We ran a study of an altermagnet's splitting in HSE06 (with r²SCAN+U's k-mesh correction) on Ni2GaOF5 (I41md) (remark: from a coarse k-mesh) and found that its mean AM spin splitting at the HSE06 level is 0.132 eV.

We ran a study of an altermagnet's splitting in HSE06 (with r²SCAN+rVV10's k-mesh correction) on FeTaO4 (No. 109) (remark: from a coarse k-mesh) and found that its mean AM spin splitting at the HSE06 level is 0.131 eV.

When MoSbO4 (No. 109) is calculated with a study of an altermagnet's splitting in HSE06 (with r²SCAN+U's k-mesh correction), the mean AM spin splitting at the HSE06 level is 0.073 eV.

We ran a study of an altermagnet's splitting in HSE06 (with r²SCAN's k-mesh correction) on FeS (P321) and found that its mean AM spin splitting at the HSE06 level is 0.061 eV.

When NiF3 (No. 15) is calculated with a test of r²SCAN+U's magnetic order (no splitting calculated), the mean AM spin splitting at the HSE06 level is 0.000 eV.

We ran a study of an altermagnet's splitting in HSE06 (with r²SCAN's k-mesh correction) on CuF3 (No. 227) (remark: from a coarse k-mesh) and found that its mean AM spin splitting at the HSE06 level is 0.037 eV.

When VTcI6 (Fdd2) is calculated with a study of an altermagnet's splitting in HSE06 (with r²SCAN+rVV10's k-mesh correction) (remark: from a coarse k-mesh), the mean AM spin splitting at the HSE06 level is 0.110 eV.

We ran a study of an altermagnet's splitting in HSE06 (with r²SCAN's k-mesh correction) on Cu2Co2SnS5 (C2) and found that its mean AM spin splitting at the HSE06 level is 0.056 eV.

When La2Co2O5 (No. 121) is calculated with a study of an altermagnet's splitting in HSE06 (with r²SCAN's k-mesh correction), the mean AM spin splitting at the HSE06 level is 0.066 eV.

We ran a study of an altermagnet's splitting in HSE06 (with r²SCAN's k-mesh correction) on Ba2MnS3 (No. 20) (remark: from a coarse k-mesh) and found that its mean AM spin splitting at the HSE06 level is 0.020 eV.

When CeCrO2N (No. 62) is calculated with a study of an altermagnet's splitting in HSE06 (with r²SCAN's k-mesh correction) (remark: from a coarse k-mesh), the mean AM spin splitting at the HSE06 level is 0.041 eV.

When MnHF (No. 31) is calculated with a study of an altermagnet's splitting in HSE06 (with r²SCAN's k-mesh correction), the mean AM spin splitting at the HSE06 level is 0.141 eV.

When AlV2O5 (No. 43) is calculated with a study of an altermagnet's splitting in HSE06 (with r²SCAN+U's k-mesh correction) (remark: from a coarse k-mesh), the mean AM spin splitting at the HSE06 level is 0.293 eV.

When Fe2UO6 (No. 136) is calculated with a test of r²SCAN+U's magnetic order (no splitting calculated), the mean AM spin splitting at the HSE06 level is 0.000 eV.

We ran a test of r²SCAN+U's magnetic order (no splitting calculated) on K2CoO3 (No. 63) and found that its mean AM spin splitting at the HSE06 level is 0.000 eV.

When BaRuCl6 (R-3m) is calculated with a test of r²SCAN+rVV10's magnetic order (no splitting calculated), the mean AM spin splitting at the HSE06 level is 0.000 eV.

We ran a test of r²SCAN+U's magnetic order (no splitting calculated) on Cs2TlFeF6 (No. 225) and found that its mean AM spin splitting at the HSE06 level is 0.000 eV.

When MnZn2P2 (No. 43) is calculated with a study of an altermagnet's splitting in HSE06 (with r²SCAN+rVV10's k-mesh correction) (remark: from a coarse k-mesh), the mean AM spin splitting at the HSE06 level is 0.048 eV.

When MnFeO3 (No. 9) is calculated with a study of an altermagnet's splitting in HSE06 (with r²SCAN's k-mesh correction) (remark: from a coarse k-mesh), the mean AM spin splitting at the HSE06 level is 0.067 eV.

When Fe2(PO4)Cl (No. 70) is calculated with a study of an altermagnet's splitting in HSE06 (with r²SCAN+U's k-mesh correction), the mean AM spin splitting at the HSE06 level is 0.230 eV.

When Co2SnSe3S (No. 8) is calculated with a study of an altermagnet's splitting in HSE06 (with r²SCAN's k-mesh correction), the mean AM spin splitting at the HSE06 level is 0.077 eV.

We ran a study of an altermagnet's splitting in HSE06 (with r²SCAN+U's k-mesh correction) on CsCuVF6 (No. 15) and found that its mean AM spin splitting at the HSE06 level is 0.010 eV.

We ran a test of r²SCAN+U's magnetic order (no splitting calculated) on MnBO3 (C2/c) and found that its mean AM spin splitting at the HSE06 level is 0.000 eV.

We ran a study of an altermagnet's splitting in HSE06 (with r²SCAN+rVV10's k-mesh correction) on Li2MnSe2 (No. 43) (remark: from a coarse k-mesh) and found that its mean AM spin splitting at the HSE06 level is 0.046 eV.

When CsNiPdF5 (No. 74) is calculated with a study of an altermagnet's splitting in HSE06 (with r²SCAN+U's k-mesh correction) (remark: from a coarse k-mesh), the mean AM spin splitting at the HSE06 level is 0.006 eV.

When Cr2Se3 (No. 167) is calculated with a test of r²SCAN's magnetic order (no splitting calculated), the mean AM spin splitting at the HSE06 level is 0.000 eV.

We ran a test of r²SCAN+U's magnetic order (no splitting calculated) on Mo2O3 (No. 167) and found that its mean AM spin splitting at the HSE06 level is 0.000 eV.

When CoCrO4 (No. 63) is calculated with a test of r²SCAN+U's magnetic order (no splitting calculated), the mean AM spin splitting at the HSE06 level is 0.000 eV.

We ran a study of an altermagnet's splitting in HSE06 (with r²SCAN+U's k-mesh correction) on CuFeVO5 (No. 15) (remark: from a coarse k-mesh) and found that its mean AM spin splitting at the HSE06 level is 0.063 eV.

We ran HSE06 hybrid DFT on LiAgMnS2 (I212121) (remark: from a coarse k-mesh) and found that its mean AM spin splitting at the HSE06 level is 0.047 eV.

We ran a study of an altermagnet's splitting in HSE06 (with r²SCAN's k-mesh correction) on orthorhombic YCrO3 (remark: from a coarse k-mesh) and found that its mean AM spin splitting at the HSE06 level is 0.017 eV.

We ran a study of an altermagnet's splitting in HSE06 (with r²SCAN's k-mesh correction) on La2CoO3F3 (No. 15) and found that its mean AM spin splitting at the HSE06 level is 0.023 eV.